{"compound": "ordered Hf₀.₅Ti₀.₅Ge(010) slab", "space_group": "P2₁/m, #11", "system": "7.6 Å film", "method": "DFT (PBEsol)", "N(E_F) [states/eV per atom]": 0.626}
{"compound": "2H-vanadium ditelluride", "space_group": "P6₃/mmc, #194", "system": "2D slab, 2 layers", "method": "DFT-LDA", "N(E_F) [states/eV per atom]": 0.394, "spin polarization ratio near the Fermi energy [%]": -16.02, "max. atomic spin moment m_s [μ_B]": 0.815}
{"compound": "fluorite-type cobalt disilicide", "space_group": "Fm-3m, #225", "method": "DFT (PBE)", "N(E_F) [states/eV per atom]": 0.349, "average electron speed at the Fermi level [10⁵ m/s]": 7.431}
{"compound": "titanium disilicide(010) slab", "space_group": "Immm, #71", "system": "5.1 Å film", "method": "DFT (PBEsol)", "N(E_F) [states/eV per atom]": 0.850}
{"compound": "Ta₅Nb(100) slab", "space_group": "P2/m, #10", "system": "8.5 Å film", "method": "DFT (PBEsol)", "N(E_F) [states/eV per atom]": 1.370}
{"compound": "TaMoSe4", "space_group": "Cm", "system": "sheet, 2 layers", "method": "DFT (PBE)", "N(E_F) [states/eV per atom]": 0.580}
{"compound": "NbSSe", "space_group": "P6₃mc, #186", "system": "2D slab, 2 layers", "method": "PBE+D3(BJ)", "N(E_F) [states/eV per atom]": 0.983}
{"compound": "TiSnS₂Se₂", "space_group": "Cm, #8", "system": "2D slab, 1 layer", "method": "DFT-LDA", "N(E_F) [states/eV per atom]": 0.192}
{"compound": "Mn3Pt", "space_group": "P63/mmc", "system": "(0001) surface, 7.9 Å film", "method": "r2SCAN meta-GGA", "remark": "doubtful", "N(E_F) [states/eV per atom]": 0.581}
{"compound": "W₂Re", "system": "(001) surface slab, about 13 Å thick ({110} on the underlying cubic axes)", "method": "WC", "N(E_F) [states/eV per atom]": 0.897}
{"compound": "lutetium monosulfide(10-10) slab", "space_group": "P6₃/mmc, #194", "system": "18.8 Å film", "method": "BLYP", "remark": "doubtful", "N(E_F) [states/eV per atom]": 0.678}
{"compound": "WCu", "space_group": "Cmme", "method": "DFT-LDA", "N(E_F) [states/eV per atom]": 0.528}